Computed values

r²SCAN gives the Σ3 (111)[1-10] symmetric tilt grain boundary in bcc W (pulled along its normal at 0 K with the lateral lattice held, 30-site bicrystal 4.5 Å across at its narrowest with boundaries 14 Å apart, 520 eV cutoff, strain counted from the clean bicrystal's length) a distance between the W-W neighbours that the load stretches most (at 0% strain) of 2.90 Å and a radius of the largest empty sphere between nuclei at 0% strain of 2.2 Å.